SnSSe in #12, sheet, 2-layer slab by r2SCAN+D3(BJ) (remark: doubtful) => mean electron effective mass 0.34 m_e
Ag3ClF2 in #139 by SCAN => mean electron effective mass 0.41 m_e
orthorhombic GeS, sheet, 2-layer slab by rSCAN (remark: doubtful) => mean electron effective mass 1.23 m_e
HfZrGe2O8 in #82 by DFT (PBEsol) => mean electron effective mass 0.84 m_e
In2ClBr in #38 by rev-vdW-DF2 => mean electron effective mass 0.24 m_e
CdI2-type NiO2, sheet, 1 monolayer by DFT (LDA) => mean electron effective mass 1.04 m_e
MgCd2Cl6 in #162, sheet, 1 monolayer by GLLB-SC => mean electron effective mass 0.60 m_e
InGaAl2O6 in #146 by PBE+D3(BJ) => mean electron effective mass 0.30 m_e
HfTiS4 in #7 by revPBE => mean electron effective mass 0.87 m_e
Ca6N2BiSb in #225 by DFT (PBE) => mean electron effective mass 0.15 m_e
GeAsSe in Pnna, sheet, 1 layer by PBE+D3(BJ) => mean electron effective mass 0.99 m_e
HfZrTiSiO8 in #44 by LAK => mean electron effective mass 1.46 m_e
Al5InP4As2 in #8 by LAK (remark: doubtful) => mean electron effective mass 0.35 m_e
HfSnS4 in #74 by DFT (r2SCAN) => mean electron effective mass 0.24 m_e
BaSrS3 in #109 by DFT (r2SCAN) (remark: doubtful) => mean electron effective mass 0.66 m_e
Tl2ZnGeSe4 in #121 by DFT (PBEsol) (remark: doubtful: the gap is so narrow that the bands may be inverted) => mean electron effective mass 0.35 m_e
BaSrHf2O6 in #65 by DFT (PBE) => mean electron effective mass 0.49 m_e
In2Ga3AlP6 in #5 by DFT (PBE) => mean electron effective mass 0.10 m_e
Pb2HfTiO6 in I4/m by DFT (PBE) (remark: doubtful) => mean electron effective mass 0.92 m_e
SnGe2SeTe2 in #156 by DFT (PBE) => mean electron effective mass 0.31 m_e
Bi3SbTe6 in #6, sheet, 2-layer slab by r2SCAN+D3(BJ) => mean electron effective mass 0.10 m_e
CaCu2O2 in #141 by DFT (PBE) => mean electron effective mass 0.27 m_e
Mg3Cd5Zn2S6Se4 in #1 by DFT (PBEsol) => mean electron effective mass 0.15 m_e
GaTeCl in #58, sheet, 1 monolayer by r2SCAN+D3(BJ) => mean electron effective mass 0.31 m_e
3R-MoSe2 by GLLB-SC => mean electron effective mass 0.56 m_e; vs measured: MoSe2 (P63/mmc): electron mass = 0.8 m_e (monolayer)
PbSiCS in R3m, sheet, 2 layers by DFT (r2SCAN) (remark: doubtful: the differences between the cells may be largely numerical noise or rounding) => mean electron effective mass 0.24 m_e
Ni3Cl5Br in #8 by vdW-DF2 (remark: doubtful) => mean electron effective mass 1.21 m_e
Te2TiO6 in #14 by DFT (PBE) => mean electron effective mass 1.28 m_e
MgZn4S3O2 in #44 by DFT (PBEsol) => mean electron effective mass 0.17 m_e
Pb4SnSe3Te2 in #160 by r2SCAN+rVV10 (remark: doubtful) => mean electron effective mass 0.15 m_e
MgZn2Al2Si3N8 in #6 by DFT (PBEsol) => mean electron effective mass 0.35 m_e
HfGeSi2O8 in I-4m2 by DFT (PBE) => mean electron effective mass 0.36 m_e